orthorhombic SnPd₃Ca₃ (Cmcm) / r²SCAN / imaginary dielectric function ε_2 (interband only) at 3 eV 6.4 / imaginary dielectric function ε_2 (interband only) at 5 eV 4.6